S (Cmcm), at 4 GPa; rVV10; lowest zone-centre optic mode frequency (negative when imaginary): 89.89 1/cm
B4P3Sb (P3m1), -0.5% uniaxial strain along [1-100]; DFT-r2SCAN; lowest zone-centre optic mode frequency (negative when imaginary): 110.6 1/cm
Lu (P63/mmc), +3% biaxial strain in the (11-20) plane, other dimensions held; DFT-HSE06; lowest zone-centre optic mode frequency (negative when imaginary): 59.77 1/cm
BaTa2As2O11 (R-3m); DFT-HSE06; lowest zone-centre optic mode frequency (negative when imaginary): -64.25 1/cm
ZrNbCGe (P-3m1); PET-MAD-S 1.6 (machine-learned potential); lowest zone-centre optic mode frequency (negative when imaginary): 97.27 1/cm
Gd2O2S (P-3m1), constrained to the Er2O2S lattice; SevenNet-0 (machine-learned potential); lowest zone-centre optic mode frequency (negative when imaginary): 103.0 1/cm
CdZn2In2O6 (R3m), at 2.5 GPa; MACE-MPA-0 (machine-learned potential); lowest zone-centre optic mode frequency (negative when imaginary): 43.22 1/cm
Hg2GeTe4 (I-42m); DFT-HSE06; lowest zone-centre optic mode frequency (negative when imaginary): 34.44 1/cm